{"formula": "Ca2GdIn9", "sg": "I4/mmm", "xc": "SevenNet-l3i5 (machine-learned potential)", "remark": "without LO-TO splitting", "highest zone-center phonon [cm⁻¹]": 136}